When the etch step (*O)2SiF2 + HF(g) → (*O)SiF3 + *OH (HF breaking the Si-O back bond) on amorphous SiO2 with an OH coverage of 4.1 nm⁻² (initial first coordination shell of one Si: F at 1.58, 1.58 Å and O at 1.59, 1.61 Å, in-plane cell area 1.45 nm²) is calculated with HSE06-D3(BJ)//r2SCAN+rVV10 (remark: not checked against measurements; one patch of a glass that a learned potential made; one site of one small amorphous model; the surface is metastable, as it has a lower form), the adsorption energy of the reactant in the initial state, negative when bound is -0.25 eV, the energy of the product relative to the separated reactants is -0.27 eV and the best-site reaction energy, ΔEr, with the separated reactants as the zero of energy is -0.51 eV. When an isolated neutral Tc–Te atom pair (lowest state found, a positive value means Te is the positive end of the dipole) is calculated with scalar-relativistic r2SCAN, the dipole moment μ at an interatomic distance of 0.35 Å is -2.77 D, the dipole moment μ at an interatomic distance of 0.4 Å is -3.08 D, the dipole moment μ at an interatomic distance of 0.45 Å is -2.95 D, the dipole moment μ at an interatomic distance of 0.5 Å is -3.94 D, the dipole moment μ at an interatomic distance of 0.6 Å is -0.14 D and the dipole moment μ at an interatomic distance of 0.7 Å is 1.81 D. We ran CCSD(T)//ωB97X-D3(BJ) on the gas-phase dissociative ionization e⁻ + Ti(NMe2)(OH)2 → Ti(OH)2 + NMe2⁺ + 2 e⁻ (remark: not checked against measurements; a ground state's spin is unsure; the ion is taken intact, though it has a lower isomer) and found that its thermochemical threshold Eth(0 K) is 12.69 eV. We ran transition-state theory on CCSD(T)//PBE0-D3(BJ) on the gas-phase reaction Ir(iPr-amd)(CO)2 + H2 → IrH(CO)2 + HiPr-amd (iPr-amd: N,N'-diisopropylacetamidinato) (remark: not checked against measurements; the saddle lies below the separated products; oxidative addition wasn't searched) and found that its log10 of the effective first-order rate constant in s⁻¹ for 100 Pa of coreactant at 200 °C is -10.5, its log10 of the effective first-order rate constant in s⁻¹ for 100 Pa of coreactant at 300 °C is -6.8 and its log10 of the effective first-order rate constant in s⁻¹ for 100 Pa of coreactant at 400 °C is -4.8. We ran transition-state theory on r2SCAN+rVV10 on the reaction N-H* + MgCp2 → N-Mg(C5H5)* + CpH (first ligand exchange) on Si(100)-(2×1), with one NH2 and one H on each dimer, and every NH2 on the same side of the row (1.18 nm² cell) (remark: this method missed its lab check on barriers) and found that its log10 of the first-order rate constant in s⁻¹ for barrier crossing from the adsorbed state at 100 °C is 3.5, its log10 of the first-order rate constant in s⁻¹ for barrier crossing from the adsorbed state at 200 °C is 5.5, its log10 of the first-order rate constant in s⁻¹ for barrier crossing from the adsorbed state at 300 °C is 6.8 and its log10 of the first-order rate constant in s⁻¹ for barrier crossing from the adsorbed state at 400 °C is 7.8. When an isolated neutral Co–Ag atom pair (lowest electronic state identified) is calculated with scalar-relativistic r2SCAN, the ε_HOMO(R = 2.2 Å) is -3.64 eV. We ran r2SCAN+rVV10 on t-HfO2:Cr (P42/nmc) with 12.5% Cr on the cation sublattice and 3.12% charge-compensating V_O on the O sublattice (cell and ions relaxed to zero stress, single Hf28Cr4O62 SQS cell) (remark: not checked against measurements; the tetragonal cell is distorted, and is tetragonal only on average) and found that its mean electronic dielectric constant is 4.85. When Si2H6* → SiH3SiH2* + H* on the Mo/Si-terminated (110) surface of tetragonal MoSi2 is calculated with harmonic transition-state theory on r2SCAN+rVV10//rev-vdW-DF2 (remark: the same calculation in rev-vdW-DF2 missed its lab check on barriers; it probably has a faster way to split), the log10 of the reaction probability per incident gas molecule at 300 °C is 0.0.